Computed values

MoPt2-type VPt2 (0 1 0) surface (Immm), thickness t = 9.6 Å by PBE -> E_surf 2.69 J m-2
ordered HgS0.5Se0.5 (11-20) surface (P3m1), thickness t = 6.4 Å by PBE+D3(BJ) -> ionization potential 5.61 eV
Y4S3O3 (Pnc2) by PBEsol -> ω_max(Γ) of the simulation cell 521.9 cm^-1, mixing energy relative to Y2O3 and Y2S3 in the Pbcn structure 143.7 meV per atom
Sb2SSeI2 (Pmn21) by HSE06@PBE -> calculated largest Eg near the Fermi energy 2.094 eV, calculated E_LUMO − E_HOMO 2.094 eV
ordered AlP0.5Sb0.5 (R3m), point defect Sb(Al)^{0} (next to 3 P and 1 Sb), 28-atom host supercell, chemical potentials taken from the elemental phases by PBE (remark: doubtful) -> ΔEf 1.64 eV
CuPt-ordered Ga0.5Al0.5As (11-20) surface, thickness t = 10.1 Å by LDA -> calculated energy band gap 0.75 eV
BiSbSeTe2 (R3m), 2D sheet, thickness of 3 layers by LDA -> calculated energy band gap 0.30 eV
ordered GeSe0.25S0.75 (R3m) by rVV10 -> electron band mass 0.34 m_e
Ti2CoNiSi2 (Pmn21), point defect Ni(Ti)^{0} (site 2 of 2), simulation box of 24 atoms by PBE (remark: doubtful: the average over energy may be far from the value at the Fermi level itself, and can even change the other way) -> DOS within ~0.4 eV of EF 0.797 states/eV per atom
TiMoCo6 (P-6m2), point defect Ti(Co)^{0} (site 2 of 2), simulation box of 24 atoms by r2SCAN+rVV10 -> DOS within ~0.4 eV of EF 0.835 states/eV per atom, spin polarization near the Fermi level -23.52 %, net magnetic moment of the simulation cell (spin only) 8.049 μB, largest on-site spin moment 0.990 μB
Bi3Sb (Cm), (010) surface, 6.8 Å film by PBE -> vacuum work function 4.02 eV
Hf2Ta3NbC6 (P2/m), Pb substituting for Ta (site 1 of 2), 1 in 6 by LDA (remark: doubtful: it includes the strain energy of another functional's geometry) -> ΔE_sub 7.92 eV
ordered Hf0.5Zr0.5N (P4/mmm) by LDA (VWN) -> calculated energy band gap 0.00 eV
tetrarooseveltite (BiAsO4), (0 0 1) surface, thickness t = 8.9 Å by HSE06@PBE -> calculated minimum direct band gap 4.026 eV
ordered Hf0.5Zr0.5Mo2 (F-43m), point defect Cr(Mo), 25% Cr substitution by PBEsol+SOC -> DOS within ~0.4 eV of EF 0.705 states/eV per atom
Ba2ZrNbO6 (P4/mmm), neutral Nb interstitial, 30-atom cell by PBEsol (remark: doubtful) -> DOS within ~0.4 eV of EF 0.249 states/eV per atom